Computed values

ZnCd3Se4 (Amm2) by PET-MAD-S 1.6 (machine-learned potential) → volume 28.6 Å^3/atom
Ta4Rh3 (P6/mmm), neutral vacant tantalum site (Va_Ta) (15-fold site), 28-atom cell, Rh-rich growth conditions by r²SCAN+SOC (remark: doubtful: it includes the strain energy of another functional's geometry) → formation enthalpy 3.40 eV
IrF4(010) surface (Fdd2), film thickness 11.9 Å by HSE06 hybrid DFT → calculated VBM–CBM gap 0.81 eV
Sn3Cl8 (P2_1/c) by HSE06 hybrid DFT → hole conductivity effective mass (directional harmonic mean) 1.158 m₀